DFT results

Compound & Case & Theory & Remark & Base-10 logarithm of the per-bond Eyring rate in s⁻¹ at 80 °C and an etchant concentration of 1 mol L⁻¹ & Base-10 logarithm of the per-bond Eyring rate in s⁻¹ at 160 °C and an etchant concentration of 1 mol L⁻¹ \\
\hline
aqueous cleavage of the Si-O bond of Si-OH at a corner of the cage Si4O6, whose other corners bear H (a cluster model of SiO2) by water (helped by H3PO4) & plus 3 explicit H2O, etchant conc. 1 M, proceeding associatively & LC-ωPBE-D3(BJ)/SMD//B3LYP-D4 & this method missed its lab check; the change with temperature is unreliable; a structure keeps a stray imaginary mode & 3.4 & 3.2 \\
Si–O bond-breaking reaction of H₃PO₄ with the hafnium silicate cluster Si(OH)₃-OHf(OH)₃ in water & plus 3 explicit H2O, etchant conc. 1 M, proceeding associatively & r2SCAN-D4/SMD//B3LYP-D4 & this method missed its lab check; the change with temperature is unreliable; the metal has fewer neighbors than in many solids, so may react far more easily than its film; the metal may hold too few waters; forms with a further bridge, which can be much lower, were left out & 1.1 & 3.2 \\